Computed values

Formula	Symmetry	System	Method	Remark	Result	experiment
GaAlBAs3	Cm, monoclinic	(010)-oriented surface, d_slab = 5.6 Å	WC	-	ionization potential 5.09 eV	-
NiAs-type SnCu	P63/mmc	Ga substituting for Sn, 1 in 16	r2SCAN+SOC	-	substitution energy 0.00 eV	-
AlB2-type BaGa2	P6/mmm	(11-20) surface, 17.5 Å film	r2SCAN+rVV10	-	density of states within about 0.2 eV of the Fermi level 0.742 states/eV per atom	-
Pt2CuAl	I4/mmm	(100) surface, 4.0 Å film	MACE-MPA-0 (machine-learned potential)	-	surface energy 1.59 J/m²	-
CuGa2AsSe2	I-4m2, tetragonal	Bi(Se), substitution level 1/10	r2SCAN	-	calculated gap between filled and empty levels 0.000 eV	-
NbP2	C2/m	-	PBEsol	-	volume 15.6 Å³ per atom	-
CaI2	R-3m, rhombohedral	S(I), substitution level 1/24	B1WC	-	calculated widest gap near the Fermi level 3.161 eV; calculated gap between filled and empty levels 1.405 eV; net spin moment of the cell 1 μB	undoped CaI2 (P-3m1): band gap = 6.0 eV
RuNi2Cu	P-6m2	neutral Ni vacancy, 36-atom cell, from the pure elements	r2SCAN	-	defect formation energy 1.56 eV	-
Sc6IrAg5	C2/m, monoclinic	-	r2SCAN+rVV10	-	density of states within about 0.4 eV of the Fermi level 0.721 states/eV per atom	-
Sr5Se4Te	I4/m	(100) surface, 5.0 Å film	PBEsol+D3(BJ)	doubtful: it includes the strain energy of another functional's geometry	surface energy 0.80 J/m²	-
In4Ga3N7	Cm, monoclinic	C(N) (site 6 of 7), substitution level 1/21	PBEsol	-	substitution energy 3.11 eV	-
Ge3S2I2	C2/m	sheet, 1 layer	HSE06	-	calculated smallest direct gap 1.692 eV	-
Cu2HgSnS3Te	Cm, monoclinic	-	r2SCAN	-	density of states within about 0.4 eV of the Fermi level 0.128 states/eV per atom	-
Sr2CdO3	P-3m1, trigonal	-	PBEsol	-	calculated band gap 2.19 eV	-
V4Mo5	C2/m, monoclinic	(110)-oriented surface, d_slab = 7.4 Å	r2SCAN	-	density of states within about 0.2 eV of the Fermi level 0.905 states/eV per atom	-
ZnTiN2	I-42d, tetragonal	V(Ti)^{0}, 40-atom supercell, referenced to the pure elements	r2SCAN+rVV10	-	defect formation energy 11.67 eV	-
InTiF5	Imm2, orthorhombic	-	HSE12	-	calculated smallest direct gap 3.319 eV; hole mass (harmonic mean over directions) 0.911 m_e	-
NaLuSeS	P2/m, monoclinic	-	HSE06	-	energy of mixing from NaLuSe2 and NaLuS2 in the R-3m structure 11.04 meV/atom	-
Hf3Ta4C7	P1, triclinic	V(C)^{0} (site 5 of 7), calculated in a cell of 42 atoms	r2SCAN	-	density of states within about 0.4 eV of the Fermi level 0.254 states/eV per atom	-
CoIrCu4In6	C2/m, monoclinic	-	N12	-	calculated band gap 0.00 eV	-
Nb5Sn	Cmmm, orthorhombic	-	r2SCAN	-	energy of formation -0.13 eV per atom	-
Ti2NbMoSe8	P1	Sb substituting for Se (site 1 of 4), 1 in 32	HSE06+D3(BJ)	-	density of states within about 0.4 eV of the Fermi level 0.364 states/eV per atom	-
YHfSb	P4/nmm, tetragonal	Y(Hf)^{0}, 24-atom supercell, referenced to the pure elements	revTPSS	doubtful: it includes the strain energy of another functional's geometry	defect formation energy -0.03 eV	-
SrHN	Cmcm, orthorhombic	(001)-oriented surface, d_slab = 13.6 Å	HISS	-	ionization potential 3.55 eV	-